Computed values

Q: What does HISS give for a •N=Si2 center near the interface of Si3N4 on Si(001) (3.0 Å into the amorphous Si3N4 from interface 1, total charge 0, reaction: N-H + H′2 → N-H′ + HH′) (remark: one path at one site in one model; the products have a lower arrangement; not checked against measurements)?
A: The product-state energy referenced to the isolated neutral passivated defect and gaseous H2 is 0.72 eV.